Computed values

LC-ωPBE-D3(BJ)/SMD//B3LYP-D4 with no outer waters run on aqueous conversion of [Cu(C6H12NO4)(H2O)] (roughly tetrahedral, singlet, ligand bound by 1 alcohol OH, 1 amine N and 1 carboxyl O, protonated at alcohol O and coordinated alcohol O) to [Cu(C6H12NO4)] (seesaw, singlet, ligand bound by 2 alcohol OH, 1 amine N and 1 carboxyl O, protonated at coordinated alcohol O ×2), balanced by liquid water; ligand, in any protonation state: bicinate (remark: not checked against measurements) finished: standard Gibbs energy change at 25 °C = 13.7 kJ/mol
PBE0-D3(BJ)/SMD//B3LYP-D4 with no outer waters run on the aqueous conversion of [Co(C4H4O6)(H2O)4]⁺ (octahedral, singlet, ligand bound by 1 alcohol O and 1 carboxyl O, protonated at alcohol O and carboxyl O) to [Co(C4H4O6)(H2O)3]⁺ (octahedral, singlet, ligand bound by 1 alcohol OH and 2 carboxyl O, protonated at alcohol O and coordinated alcohol O), balanced by liquid water; ligand, in any protonation state: L-tartrate (remark: not checked against measurements) finished: standard Gibbs energy change at 25 °C = 13.1 kJ/mol